We ran DFT-PBEsol on the (11-20) surface of CdHgSTe (space group R3m) (4.4 Å film) and found that its avg. NN distance r_NN is 2.535 angstrom, its extent of the slab's atomic coordinates along the surface normal is 3.025 angstrom and its minimum interatomic distance is 2.466 angstrom.
We ran PBE+D3(BJ) on an ultrathin sheet of trigonal ordered GaTe0.5Se0.5 (space group P3m1, #156) (2 monolayers) and found that its avg. NN distance r_NN is 2.514 angstrom, its height difference Δz between the highest and lowest atoms is 12.86 angstrom and its average interlayer distance d is 7.844 angstrom.
We ran DFT-PBEsol on the (010) surface of AlB2P2As (space group Imm2) (3.4 Å film) and found that its avg. NN distance r_NN is 1.990 angstrom, its extent of the slab's atomic coordinates along the surface normal is 5.492 angstrom and its minimum interatomic distance is 1.872 angstrom.
We ran DFT-PBEsol on a (111) slab of magnesium silicide (Mg2Si) (ca. 15 Å thick, outermost magnesium exchanged for lead) and found that its avg. NN distance r_NN is 2.758 angstrom, its height difference Δz between the highest and lowest atoms is 13.63 angstrom and its distance from a substituted site to the nearest host atom in the film is 2.922 angstrom.
We ran PBE+D3(BJ) on an ultrathin sheet of trigonal HfSe8Sn3 (space group P-3m1, #164) (2 monolayers) and found that its avg. NN distance r_NN is 2.700 angstrom, its height difference Δz between the highest and lowest atoms is 9.276 angstrom and its average interlayer distance d is 6.064 angstrom.
We ran PBE+D3(BJ) on an ultrathin sheet of rhombohedral Co3CrO8 (space group R-3m, #166) (1L) and found that its avg. NN distance r_NN is 1.878 angstrom, its height difference Δz between the highest and lowest atoms is 1.917 angstrom and its a-axis lattice constant is 5.627 angstrom.
We ran DFT-r2SCAN on the (010) face of orthorhombic Al3AsNP (space group Imm2, #44) (5.5-Å-thick slab) and found that its avg. NN distance r_NN is 2.115 angstrom, its extent of the slab's atomic coordinates along the surface normal is 4.432 angstrom and its minimum interatomic distance is 1.880 angstrom.
When the (110) face of zinc-blende aluminum nitride (20.1-Å-thick slab) is calculated with DFT-r2SCAN, the avg. NN distance r_NN is 1.868 angstrom, the extent of the slab's atomic coordinates along the surface normal is 18.50 angstrom and the minimum interatomic distance is 1.779 angstrom.
When the (100) face of tetragonal Fe2Si2Y (space group I4/mmm, #139) (9.8-Å-thick slab) is calculated with DFT-PBEsol (remark: doubtful), the avg. NN distance r_NN is 2.388 angstrom, the extent of the slab's atomic coordinates along the surface normal is 7.923 angstrom and the minimum interatomic distance is 2.204 angstrom.
We ran DFT-PBE on the (110) face of beta-lithium aluminide (space group Fd-3m, #227) (6.7-Å-thick slab) and found that its avg. NN distance r_NN is 2.715 angstrom, its extent of the slab's atomic coordinates along the surface normal is 4.821 angstrom and its minimum interatomic distance is 2.673 angstrom.
We ran DFT-PBEsol on the (111) surface of Cs2IrCl6 (space group Fm-3m) (5.8 Å film) and found that its avg. NN distance r_NN is 2.586 angstrom, its extent of the slab's atomic coordinates along the surface normal is 2.705 angstrom and its minimum interatomic distance is 2.323 angstrom.
We ran DFT-PBEsol on the (010) face of orthorhombic IrSiTi (space group Pnma, #62) (7.7-Å-thick slab) and found that its avg. NN distance r_NN is 2.397 angstrom, its extent of the slab's atomic coordinates along the surface normal is 6.266 angstrom and its minimum interatomic distance is 2.292 angstrom.
We ran DFT-PBEsol on the (010) face of monoclinic As3Ga3InSb (space group Cm, #8) (8.3-Å-thick slab) and found that its avg. NN distance r_NN is 2.490 angstrom, its extent of the slab's atomic coordinates along the surface normal is 7.237 angstrom and its minimum interatomic distance is 2.424 angstrom.
We ran DFT-r2SCAN on the (100) face of titania(B) (space group C2/m, #12) (11.6-Å-thick slab) and found that its avg. NN distance r_NN is 1.849 angstrom, its extent of the slab's atomic coordinates along the surface normal is 11.46 angstrom and its minimum interatomic distance is 1.731 angstrom.
We ran DFT-PBE on the (11-20) surface of AlCu (space group R-3m) (8.3 Å film) and found that its avg. NN distance r_NN is 2.569 angstrom, its extent of the slab's atomic coordinates along the surface normal is 7.108 angstrom and its minimum interatomic distance is 2.489 angstrom.
We ran DFT-PBEsol on the (110) face of tetragonal CuNi (space group P4/mmm, #123) (3.5-Å-thick slab) and found that its avg. NN distance r_NN is 2.390 angstrom, its extent of the slab's atomic coordinates along the surface normal is 1.725 angstrom and its minimum interatomic distance is 2.340 angstrom.